First-principles data

Within r²SCAN, AlIrSc$_2$ in P4/mmm, #123 is found to have a DOS near E$_F$ (about ±0.2 eV) of 0.457 states/eV per atom and an average electron speed at the Fermi level of 5.050 10⁵ m/s.